Calculated properties

compound  symmetry  case  theory  remark  result
reaction Al(dmap)(CH3)2* → Al(dmap)(CH3)* + CH3* on Al/Cu-terminated η2-CuAl(001) (axes b < c < a)  -  dmap: 1-dimethylamino-2-propoxide  harmonic transition-state theory on r2SCAN+rVV10//rev-vdW-DF2  the same calculation in rev-vdW-DF2 missed its lab check on barriers  log10 of the forward rate constant in s⁻¹ (200 °C) 7.6; log10 of the forward rate constant in s⁻¹ (300 °C) 8.6; log10 of the forward rate constant in s⁻¹ (400 °C) 9.2; log10 of the backward rate constant in s⁻¹ (300 °C, per site at unit coverages) 7.2; log10 of the reaction probability per collision from the gas (300 °C) 0.0
ordered Sc0.125Al0.875N  Cm, monoclinic  Pt interstitial (Pt_i), alloy with ordered site occupancies, growth conditions best suited to forming the defect, μ_Pt − μ_Pt(elemental) = -0.39 eV  r2SCAN with HSE06 band edges  a lower state may be missing; not converged with the cell's size; the host itself is unstable; the chemical potentials are unsure; an unsure finite-size correction; not checked against measurements  formation energy with Fermi level at valence band top (charge +4) 0.73 eV; formation energy with Fermi level at valence band top (charge +3) 2.15 eV
reaction Ir(hfac)(CO)2(g) + 10 O3(g) + 5/2 H2(g) → Ir(s) + 7 CO2(g) + 10 O2(g) + 6 HF(g)  -  hfac: hexafluoroacetylacetonate  RPBE//rev-vdW-DF2  this method missed its lab check, putting depositions too far uphill  electronic reaction energy -39.86 eV; reaction free energy with each gas at 1 bar (200 °C) -46.15 eV; reaction free energy with each gas at 1 bar (300 °C) -47.54 eV; reaction free energy with each gas at 1 bar (400 °C) -48.90 eV
GaN(0001) at θ(F) = 0.75 ML with respect to top-layer Ga  -  ligand transfer F* + Hacac → acac* + HF, which hands acac to a top Ga atom (originally bonded to 3 N and 3 F), cell area 1.40 nm²  r2SCAN+rVV10  not checked against measurements; the polar slab has an unscreened field  adsorption energy before reaction (negative if bound) -3.01 eV
bare w-ZnO(10-10)  -  surface Zn atom (bonded to 3 O, and to O of the adsorbate; level with the adsorbate-free surface's top heavy atom) beside the adsorbed product of the step AlMe2(OiPr) → AlMe(OiPr)* + Me*, areal coverage of 0.75 per square nanometer  r2SCAN ΔSCF on r2SCAN+rVV10 geometries  its lab check passed, but had no case like this; the product may have lower forms  core-level Zn 2p3/2 binding-energy shift (relative to the substrate's own line) 0.13 eV; initial-state part of the Zn 2p3/2 shift (relative to the substrate's own line) 0.01 eV; final-state (screening) part of the Zn 2p3/2 shift (relative to the substrate's own line) 0.12 eV
Hf(NMe2)4 adsorbed on bare anatase TiO2(001)  -  associative (non-dissociative) adsorption at 0.78 nm⁻²  rev-vdW-DF2//r2SCAN+rVV10  not checked against measurements; the real surface's reconstruction is left out; the surface is metastable, as it has a lower form; at best metastable, as a reacted form is lower in r2SCAN+rVV10; a bond of the surface opens  adsorption energy (negative if bound) -3.99 eV
bare Ni(111) surface  -  ordered monolayer of the phosphonic acid C18H39O3P (R-PO(OH)2 → RPO3* + H2, R = octadecyl)  rev-vdW-DF2  not checked against measurements; a small difference, which magnifies errors  reaction energy per added molecule (on going from 3.21 to 3.85 per nm², negative if favourable) 0.0 eV; reaction energy per added molecule (on going from 3.85 to 4.81 per nm², negative if favourable) -3.4 eV
Hf0.25Zr0.75O2 + 3.12 at.% Ge (cation basis), orthorhombic Pbca, antipolar  -  no applied stress, one SQS realization with cell contents Zr24Hf7GeO64  DFT-LDA  not checked against measurements  shortest edge of the pseudocubic cell 4.973 Å; middle edge of the pseudocubic cell 5.017 Å; longest edge of the pseudocubic cell 5.190 Å